Computed values

[DFT (r2SCAN)] CrB-type NiZr(021) surface, top layer Ni, then Zr: scalar surface stress ½ Tr f (positive if tensile) = 0.7 N/m
[DFT (r2SCAN)] zirconium tantalum carbide (Zr2TaC2) (C2/c, No. 15), (131)-oriented surface, top layer Ta, then Zr4C4: scalar surface stress ½ Tr f (positive if tensile) = 3.0 N/m
[DFT (r2SCAN)] Zr2Ni2InSb (I-42d), (001) surface, ending in half a plane of Ni over Zr2InSb: scalar surface stress ½ Tr f (positive if tensile) = 1.1 N/m
[DFT (r2SCAN)] terbium orthoniobate(010) surface (C2/c, No. 15), top layer 2 O, then Tb (remark: 4f levels left out): scalar surface stress ½ Tr f (positive if tensile) = 1.2 N/m
[DFT (r2SCAN)] TlFe2Se2 (Cmcm), (110) surface, ending in Se over Tl: scalar surface stress ½ Tr f (positive if tensile) = 0.6 N/m
[DFT (r2SCAN)] intermetallic ZrCuSn2(101) surface (P4/nmm, No. 129), top layer Sn, then CuSn: scalar surface stress ½ Tr f (positive if tensile) = 1.9 N/m
[DFT (r2SCAN)] intermetallic Tb3Al2(101) surface (P42/mnm, No. 136), top layer Tb, then Al: scalar surface stress ½ Tr f (positive if tensile) = 1.0 N/m
[DFT (r2SCAN)] marcasite-type ruthenium dinitride(101) surface, top layer N, then Ru: scalar surface stress ½ Tr f (positive if tensile) = 0.5 N/m
[DFT (r2SCAN)] La2MgRhO6 (P21/c), (111) surface, ending in 4 O over O: scalar surface stress ½ Tr f (positive if tensile) = 0.8 N/m
[DFT (r2SCAN)] CaNbO3 (Pnma), (001) surface, ending in 2 O over O: scalar surface stress ½ Tr f (positive if tensile) = 2.5 N/m
[DFT (r2SCAN)] intermetallic La2RhGa(001) surface (P21/m, No. 11), top layer La, then Ga: scalar surface stress ½ Tr f (positive if tensile) = 0.9 N/m
[DFT (r2SCAN)] calcium silver aluminum germanide (Ca3AgAl3Ge2) (P-62m, No. 189), (10-10)-oriented surface, top layer Ca, then Ge: scalar surface stress ½ Tr f (positive if tensile) = 0.9 N/m
[DFT (r2SCAN)] intermetallic Li4Ba(10-10) surface (P63/mmc, No. 194), top layer 2 Ba, then 4 Li: scalar surface stress ½ Tr f (positive if tensile) = 0.1 N/m
[DFT (r2SCAN)] zinc ruthenium oxide (ZnRuO4) (P2/c, No. 13), (001)-oriented surface, top layer O, then O and ZnRu: scalar surface stress ½ Tr f (positive if tensile) = -0.9 N/m
[r2SCAN+rVV10] strontium lanthanum gallium sulfide (SrLaGaS4) (P21/m, No. 11), (011)-oriented surface, top layer S, then Sr: scalar surface stress ½ Tr f (positive if tensile) = 0.5 N/m
[DFT (r2SCAN)] LiMgPdSn-type CoCrFeGa(110) surface, top layer CoCrFeGa, then CoCrFeGa: scalar surface stress ½ Tr f (positive if tensile) = 1.0 N/m
[r2SCAN+rVV10] ZrTeSeS (P21/m), (100) surface, ending in Se over S: scalar surface stress ½ Tr f (positive if tensile) = 0.1 N/m
[r2SCAN+rVV10] AgCoTe4 (C2/m), (100) surface, ending in Te over Te and AgCo: scalar surface stress ½ Tr f (positive if tensile) = 1.4 N/m
[DFT (r2SCAN)] α-hexaboron monoxide(10-11) surface, top layer O, then 2 B: scalar surface stress ½ Tr f (positive if tensile) = -1.5 N/m
[DFT (r2SCAN)] chromium(IV) oxide(101) surface (Pnma, No. 62), top layer O, then O and CrO: scalar surface stress ½ Tr f (positive if tensile) = 0.4 N/m
[DFT (r2SCAN)] gallium orthotantalate(100) surface (C2/m, No. 12), top layer O, then Ga, O and O: scalar surface stress ½ Tr f (positive if tensile) = 1.3 N/m
[DFT (r2SCAN)] uranium palladium antimonide (UPdSb) (P63/mmc, No. 194), (0001)-oriented surface, top layer a half layer of U, then PdSb: scalar surface stress ½ Tr f (positive if tensile) = -0.3 N/m
[DFT (r2SCAN)] lutetium iridium boride (LuIr3B2) (P6/mmm, No. 191), (0001)-oriented surface, top layer a half layer of Ir, then LuB2: scalar surface stress ½ Tr f (positive if tensile) = -0.5 N/m
[DFT (r2SCAN)] Sc4Se3S2 (C2/m), (001) surface, ending in S over Sc: scalar surface stress ½ Tr f (positive if tensile) = 0.3 N/m